Calculations on CH2CH* dissociating to CH2* + CH* on Al/Cu-terminated θ-CuAl2 (101) with harmonic transition-state theory on rev-vdW-DF2 (remark: this method missed its lab check on barriers; the barrier may be too low, as DFT didn't follow the whole path) yield a log10 of the forward rate coefficient in s⁻¹ at 200 °C of -1.1, a log10 of the forward rate coefficient in s⁻¹ at 300 °C of 1.3, a log10 of the forward rate coefficient in s⁻¹ at 400 °C of 3.0 and a lg(k_rev/s⁻¹) at 300 °C, site-normalised, unit coverages of 6.5.